Calculated properties

clean Si-Co-Si trilayer-terminated CoSi2(111), surface Co atom (bonded to 7 Si, and to Si of the adsorbate; 0.6 Å below the adsorbate-free surface's top heavy atom) beside intact adsorbed SiH2, coverage 0.91 per nm² by PBEsol ΔSCF on r2SCAN+rVV10 geometries (remark: its lab check passed, but had no case like this; its calibration, in a metal, may not carry over) => BE(Co 2p3/2) relative to the Fermi edge with single-line experimental calibration 778.49 eV
adsorbate-free Co(0001), surface Co atom (bonded to 9 Co, and to C of the adsorbate; level with the adsorbate-free surface's top heavy atom; one of 3 alike) beside the adsorbed product of the step SiMe3* → SiMe2* + Me* (earlier: SiMe3(NMe2) dissociates at its bond to NMe2), coverage 1.19 per nm² by r2SCAN ΔSCF on r2SCAN+rVV10 geometries (remark: its lab check passed, but had no case like this; its calibration, in a metal, may not carry over; the product may have lower forms; about the mean of a spin-split line) => BE(Co 2p3/2) relative to the Fermi edge with single-line experimental calibration 778.34 eV
F-terminated amorphous Al2O3 (7.2 F nm⁻²), Co atom (bonded to 7 C) of intact adsorbed CoCp(CO)2, coverage 0.90 per nm² by HSE06 ΔSCF on r2SCAN+rVV10 geometries (remark: its lab check passed, but had no case like this; one small patch, and a learned potential made the glass; the surface is metastable, as it has a lower form; its calibration, in a metal, may not carry over; a bond of the surface opens; less sure for a transition metal in a compound) => Co 2p3/2 BE (vs. E_vac of the adsorbate-free surface, one-point calibration to experiment) 787.31 eV